At the rev-vdW-DF2 level, K2ZnH4 (Pnma) shows a volume per atom of 16.0 Å^3/atom. At the HSE06 level, MgZn$_2$N$_2$ (P$\bar{3}$m1) shows a volume per atom of 10.9 Å^3/atom. According to r²SCAN, La2ThAl (Cmcm) has a volume per atom of 30.1 Å^3/atom. At the r²SCAN level, Sn2TeI2 (P-3m1) shows a volume per atom of 39.0 Å^3/atom.